{"formula": "CH3CH2C(O)CHCHCCHCH* + O* -> CH3CH2C(O)CCHCCHCH* + OH* on Mo (110)", "xc": "harmonic transition-state theory on r2SCAN+rVV10//rev-vdW-DF2", "remark": "the same calculation in rev-vdW-DF2 missed its lab check on barriers", "log10 k_fwd (s⁻¹ per site, unit coverages) at 200 °C": -1.3, "log10 k_fwd (s⁻¹ per site, unit coverages) at 300 °C": 1.2, "log10 k_fwd (s⁻¹ per site, unit coverages) at 400 °C": 3.0, "log10 of the site-normalized backward rate constant in s⁻¹ at unit coverages, 300 °C": 5.5}
{"formula": "CCN* → C2* + N* on Ru(10-15)", "xc": "harmonic transition-state theory on optB88-vdW//rev-vdW-DF2", "remark": "the same calculation in rev-vdW-DF2 missed its lab check on barriers", "log10 of the forward rate constant in s⁻¹ at 200 °C": -2.8, "log10 of the forward rate constant in s⁻¹ at 300 °C": -0.1, "log10 of the forward rate constant in s⁻¹ at 400 °C": 1.8, "log10 of the site-normalized backward rate constant in s⁻¹ at unit coverages, 300 °C": -7.9}
{"formula": "SiH2OCH3* → SiHOCH3* + H* on the Si-terminated TaSi2(10-12) surface", "xc": "harmonic transition-state theory on optB88-vdW//rev-vdW-DF2", "remark": "the same calculation in rev-vdW-DF2 missed its lab check on barriers; the surface itself rearranges", "log10 of the forward rate constant in s⁻¹ at 200 °C": 9.9, "log10 of the forward rate constant in s⁻¹ at 300 °C": 10.5, "log10 of the forward rate constant in s⁻¹ at 400 °C": 11.0, "log10 of the site-normalized backward rate constant in s⁻¹ at unit coverages, 300 °C": 9.0}
{"formula": "the reaction Ti(N(CH3)2)Cp(NH)* → Ti(HN(CH3)2)CpN* on N/Ti-terminated TiN(100)", "xc": "harmonic transition-state theory on optB88-vdW//rev-vdW-DF2", "remark": "the same calculation in rev-vdW-DF2 missed its lab check on barriers; further bonds break past the saddle", "log10 of the forward rate constant in s⁻¹ at 200 °C": -11.3, "log10 of the forward rate constant in s⁻¹ at 300 °C": -7.0, "log10 of the forward rate constant in s⁻¹ at 400 °C": -4.0, "decadic logarithm of the backward rate coefficient in s⁻¹ at 300 °C": 6.6}
{"formula": "reaction Al(C2H5)(dmap)* → Al(dmap)* + C2H5* on Al-terminated θ-CuAl2(001)", "case": "dmap: 1-dimethylamino-2-propoxide", "xc": "harmonic transition-state theory on rev-vdW-DF2", "remark": "this method missed its lab check on barriers", "log10 of the forward rate constant in s⁻¹ at 200 °C": 6.9, "log10 of the forward rate constant in s⁻¹ at 300 °C": 7.8, "log10 of the forward rate constant in s⁻¹ at 400 °C": 8.4, "log10 of the site-normalized backward rate constant in s⁻¹ at unit coverages, 300 °C": 9.1}
{"formula": "CH3OH* → CH3* + OH* on Ir(111) precovered with 13.6 F atoms/nm²", "case": "1.03 nm² cell", "xc": "harmonic transition-state theory on rev-vdW-DF2", "remark": "this method missed its lab check on clean surfaces' barriers; only an estimate, as no saddle converged", "log10 of the forward rate constant in s⁻¹ at 200 °C": -0.1, "log10 of the forward rate constant in s⁻¹ at 300 °C": 2.1, "log10 of the forward rate constant in s⁻¹ at 400 °C": 3.6, "log10 of the site-normalized backward rate constant in s⁻¹ at unit coverages, 300 °C": 6.7}
{"formula": "B2* → 2 B* on Si-terminated IrSi(011) (b < a < c setting)", "xc": "harmonic transition-state theory on r2SCAN+rVV10//rev-vdW-DF2", "remark": "the same calculation in rev-vdW-DF2 missed its lab check on barriers", "log10 of the forward rate constant in s⁻¹ at 200 °C": -3.8, "log10 of the forward rate constant in s⁻¹ at 300 °C": -0.9, "log10 of the forward rate constant in s⁻¹ at 400 °C": 1.2, "log10 of the site-normalized backward rate constant in s⁻¹ at unit coverages, 300 °C": 9.5}
{"formula": "H-elimination step cyclo[CH(O)CH2CH2CHCHCH]* → cyclo[CCHCH(O)CH2CH2CH]* + H* on an W(110) slab", "xc": "harmonic transition-state theory on optB88-vdW//rev-vdW-DF2", "remark": "the same calculation in rev-vdW-DF2 missed its lab check on barriers", "log10 of the forward rate constant in s⁻¹ at 200 °C": 9.4, "log10 of the forward rate constant in s⁻¹ at 300 °C": 10.1, "log10 of the forward rate constant in s⁻¹ at 400 °C": 10.6, "log10 of the site-normalized backward rate constant in s⁻¹ at unit coverages, 300 °C": 4.4}
{"formula": "the reaction cyclo[C(CH3)CH2CH2CHCH]* → MeCpH* + H* on Rh(111)", "case": "MeCpH: 1-methylcyclopentadiene", "xc": "harmonic transition-state theory on optB88-vdW//rev-vdW-DF2", "remark": "the same calculation in rev-vdW-DF2 missed its lab check on barriers; the saddle is mainly another motion than the bond's breaking", "log10 of the forward rate constant in s⁻¹ at 200 °C": 8.9, "log10 of the forward rate constant in s⁻¹ at 300 °C": 9.5, "log10 of the forward rate constant in s⁻¹ at 400 °C": 10.0, "log10 of the site-normalized backward rate constant in s⁻¹ at unit coverages, 300 °C": 5.6}
{"formula": "hydrogen loss from adsorbed SiH3F (SiH3F* → SiH2F* + H*) on the Si/Ti-terminated C54-TiSi2(131) slab with bulk axes a < b < c", "xc": "harmonic transition-state theory on rev-vdW-DF2", "remark": "this method missed its lab check on barriers", "log10 of the forward rate constant in s⁻¹ at 200 °C": 12.7, "log10 of the forward rate constant in s⁻¹ at 300 °C": 12.8, "log10 of the forward rate constant in s⁻¹ at 400 °C": 12.9, "log10 of the site-normalized backward rate constant in s⁻¹ at unit coverages, 300 °C": 8.1, "log₁₀ of the surface reaction probability per collision from the gas phase at 300 °C": 0.0}
{"formula": "the reaction Ni(acac)2* → Ni(acac)* + acac* on Ni(111)", "case": "acac: acetylacetonate", "xc": "harmonic transition-state theory on RPBE//rev-vdW-DF2", "remark": "close to its periodic image, so may depend on the cell's size; no saddle, and the path may rise further; the reactant is unbound in this method, so this means little", "log10 of the forward rate constant in s⁻¹ at 200 °C": 11.2, "log10 of the forward rate constant in s⁻¹ at 300 °C": 11.7, "log10 of the forward rate constant in s⁻¹ at 400 °C": 12.1}
{"formula": "CH3OH(a) → CH3(a) + OH(a), NiSi(111), Ni/Si termination", "xc": "harmonic transition-state theory on r2SCAN+rVV10//rev-vdW-DF2", "remark": "the same calculation in rev-vdW-DF2 missed its lab check on barriers", "log10 of the forward rate constant in s⁻¹ at 200 °C": 6.0, "log10 of the forward rate constant in s⁻¹ at 300 °C": 7.5, "log10 of the forward rate constant in s⁻¹ at 400 °C": 8.5, "log10 of the site-normalized backward rate constant in s⁻¹ at unit coverages, 300 °C": -14.8, "log₁₀ of the surface reaction probability per collision from the gas phase at 300 °C": -0.5}
{"formula": "reaction Rh(C2H4)2(Cp)* → Rh(cyclo[CCHCHCHCH])(C2H4)2* + H* on Al/Rh-terminated RhAl(110)", "xc": "harmonic transition-state theory on r2SCAN+rVV10//rev-vdW-DF2", "remark": "the same calculation in rev-vdW-DF2 missed its lab check on barriers", "log10 of the forward rate constant in s⁻¹ at 200 °C": 8.9, "log10 of the forward rate constant in s⁻¹ at 300 °C": 9.5, "log10 of the forward rate constant in s⁻¹ at 400 °C": 9.9, "log10 of the site-normalized backward rate constant in s⁻¹ at unit coverages, 300 °C": -2.9, "log₁₀ of the surface reaction probability per collision from the gas phase at 300 °C": -0.2}
{"formula": "splitting of adsorbed TaBr2 into adsorbed TaBr and one bromine adatom on the nitrogen-terminated (10-11) plane of epsilon-phase TaN", "xc": "harmonic transition-state theory on rev-vdW-DF2", "remark": "this method missed its lab check on barriers", "log10 of the forward rate constant in s⁻¹ at 200 °C": 12.4, "log10 of the forward rate constant in s⁻¹ at 300 °C": 12.4, "log10 of the forward rate constant in s⁻¹ at 400 °C": 12.4, "log10 of the site-normalized backward rate constant in s⁻¹ at unit coverages, 300 °C": 8.8}
{"formula": "reaction of adsorbed H2O with adsorbed I to give adsorbed HI and adsorbed OH on Al-terminated γ-TiAl(110)", "xc": "harmonic transition-state theory on r2SCAN+rVV10//rev-vdW-DF2", "remark": "the same calculation in rev-vdW-DF2 missed its lab check on barriers; a lower minimum lies just before the saddle; the slab's lower magnetic state isn't used", "log10 k_fwd (s⁻¹ per site, unit coverages) at 200 °C": 5.5, "log10 k_fwd (s⁻¹ per site, unit coverages) at 300 °C": 6.5, "log10 k_fwd (s⁻¹ per site, unit coverages) at 400 °C": 7.2}
{"formula": "*CHCCHC → *CCHCC + *H on the Al/Ir-terminated IrAl(110) facet", "xc": "harmonic transition-state theory on optB88-vdW//rev-vdW-DF2", "remark": "the same calculation in rev-vdW-DF2 missed its lab check on barriers; a much lower path may exist", "log10 of the forward rate constant in s⁻¹ at 200 °C": 0.7, "log10 of the forward rate constant in s⁻¹ at 300 °C": 3.0, "log10 of the forward rate constant in s⁻¹ at 400 °C": 4.6, "log10 of the site-normalized backward rate constant in s⁻¹ at unit coverages, 300 °C": 4.5}
{"formula": "surface reaction Al(N(CH3)2)Cl(ads) → AlCl(ads) + N(CH3)2(ads) on NiAl(110) with Al/Ni termination", "xc": "harmonic transition-state theory on rev-vdW-DF2", "remark": "this method missed its lab check on barriers", "log10 of the forward rate constant in s⁻¹ at 200 °C": 2.4, "log10 of the forward rate constant in s⁻¹ at 300 °C": 4.3, "log10 of the forward rate constant in s⁻¹ at 400 °C": 5.7, "log10 of the site-normalized backward rate constant in s⁻¹ at unit coverages, 300 °C": 11.6}
{"formula": "CH2CHCHC* → CHCHCHC* + H* on the Si-terminated NbSi2(10-12) surface", "xc": "harmonic transition-state theory on r2SCAN+rVV10//rev-vdW-DF2", "remark": "the same calculation in rev-vdW-DF2 missed its lab check on barriers", "log10 of the forward rate constant in s⁻¹ at 200 °C": 6.2, "log10 of the forward rate constant in s⁻¹ at 300 °C": 7.4, "log10 of the forward rate constant in s⁻¹ at 400 °C": 8.3, "log10 of the site-normalized backward rate constant in s⁻¹ at unit coverages, 300 °C": 2.1}
{"formula": "the reaction Mo((CH3)3CN)* → Mo(CH3C(CH2)(CH3)N)* + H* on Si-terminated tetragonal MoSi2(112)", "xc": "harmonic transition-state theory on RPBE//rev-vdW-DF2", "remark": "the barrier may be too low, as DFT didn't follow the whole path", "log10 of the forward rate constant in s⁻¹ at 200 °C": 1.5, "log10 of the forward rate constant in s⁻¹ at 300 °C": 3.4, "log10 of the forward rate constant in s⁻¹ at 400 °C": 4.8, "log10 of the site-normalized backward rate constant in s⁻¹ at unit coverages, 300 °C": 2.7}
{"formula": "C–H bond cleavage in adsorbed cyclopentadiene to give adsorbed Cp and H on Co/Si-terminated CoSi2(110)", "xc": "harmonic transition-state theory on r2SCAN+rVV10//rev-vdW-DF2", "remark": "the same calculation in rev-vdW-DF2 missed its lab check on barriers", "log10 of the forward rate constant in s⁻¹ at 200 °C": 4.9, "log10 of the forward rate constant in s⁻¹ at 300 °C": 6.3, "log10 of the forward rate constant in s⁻¹ at 400 °C": 7.2, "log10 of the site-normalized backward rate constant in s⁻¹ at unit coverages, 300 °C": 7.3, "log₁₀ of the surface reaction probability per collision from the gas phase at 300 °C": 0.0}
{"formula": "reaction SiN(C(CH3)(NCH3))(CH3)* → Me-amd* + Si* on Sc/Si-terminated ScSi(010) (axes c < a < b)", "case": "Me-amd: N,N'-dimethylacetamidinate", "xc": "harmonic transition-state theory on r2SCAN+rVV10//rev-vdW-DF2", "remark": "the same calculation in rev-vdW-DF2 missed its lab check on barriers; the program warned about an electronic state", "log10 of the forward rate constant in s⁻¹ at 200 °C": 11.7, "log10 of the forward rate constant in s⁻¹ at 300 °C": 11.9, "log10 of the forward rate constant in s⁻¹ at 400 °C": 12.0, "log10 of the site-normalized backward rate constant in s⁻¹ at unit coverages, 300 °C": 0.1}
{"formula": "elementary step MoO(NH3)Cl4* → MoO(HCl)(NH2)Cl3* on β-Mo2N(001) with Mo/N termination", "xc": "harmonic transition-state theory on RPBE//rev-vdW-DF2", "log10 of the forward rate constant in s⁻¹ at 200 °C": -11.6, "log10 of the forward rate constant in s⁻¹ at 300 °C": -7.6, "log10 of the forward rate constant in s⁻¹ at 400 °C": -4.7}
{"formula": "the reaction AlI3* → AlI2* + I* on Al/Co-terminated CoAl(110)", "xc": "harmonic transition-state theory on RPBE//rev-vdW-DF2", "remark": "an adsorbate has partly split; it probably has a faster way to split", "log10 of the forward rate constant in s⁻¹ at 200 °C": 11.2, "log10 of the forward rate constant in s⁻¹ at 300 °C": 11.4, "log10 of the forward rate constant in s⁻¹ at 400 °C": 11.6}
{"formula": "the reaction CHC* + O* → C2* + OH* on Cu(111)", "xc": "harmonic transition-state theory on rev-vdW-DF2", "remark": "this method missed its lab check on barriers", "log10 k_fwd (s⁻¹ per site, unit coverages) at 200 °C": 4.9, "log10 k_fwd (s⁻¹ per site, unit coverages) at 300 °C": 6.4, "log10 k_fwd (s⁻¹ per site, unit coverages) at 400 °C": 7.4, "log10 of the site-normalized backward rate constant in s⁻¹ at unit coverages, 300 °C": 6.3}
{"formula": "the reaction Ru(PF3)3* → Ru(PF3)2* + PF3* on Ru/Si-terminated CsCl-type RuSi(110)", "xc": "harmonic transition-state theory on rev-vdW-DF2", "remark": "this method missed its lab check on barriers", "log10 of the forward rate constant in s⁻¹ at 200 °C": 2.8, "log10 of the forward rate constant in s⁻¹ at 300 °C": 4.5, "log10 of the forward rate constant in s⁻¹ at 400 °C": 5.7, "log10 of the site-normalized backward rate constant in s⁻¹ at unit coverages, 300 °C": 4.9}
{"formula": "OSiO* → SiO* + O* on the Al-terminated Al3Ta(110) surface", "xc": "harmonic transition-state theory on rev-vdW-DF2", "remark": "this method missed its lab check on barriers; the surface itself rearranges; only an estimate, as no saddle converged", "log10 of the forward rate constant in s⁻¹ at 200 °C": 7.0, "log10 of the forward rate constant in s⁻¹ at 300 °C": 8.2, "log10 of the forward rate constant in s⁻¹ at 400 °C": 9.0, "log10 of the site-normalized backward rate constant in s⁻¹ at unit coverages, 300 °C": 13.1}